ωB97M-V/SMD//B3LYP-D4 run on the aqueous cleavage of the Si-H bond of Si(SiH3)3-H (a cluster model of silicon) by HF, 3 further explicit waters, etchant at 1 mol/L, direct path with no adduct (remark: this method missed its lab check; the change with temperature is unreliable) finished: largest free energy barrier at 80 °C measured from the reactants or any preceding minimum = 115.8 kJ mol⁻¹, log₁₀(k_TST/s⁻¹) per bond (80 °C, [etchant] = 1 M) = -4.3